Simulation summary

crystal  case  theory  remark  molecular adsorption energy, E(surface + molecule) − E(surface) − E(molecule) [eV]
bare tungsten(110)  MoOCl4 adsorbed on a full inhibitor layer of acetic acid (bound by AcOH → C2H3O2* + ½ H2; 7.4 per nm²), less one molecule per cell,, simulation cell cross-section 1.48 nm²  optB88-vdW//r²SCAN+rVV10  not checked against measurements; the adsorbed precursor is ionized, so this holds only at about one per cell  -2.29
bare ruthenium(0001)  TiBr4 adsorbed, simulation cell cross-section 1.01 nm²  RPBE//r²SCAN+rVV10  not checked against measurements; the adsorbed molecule has a nearly broken bond  -1.57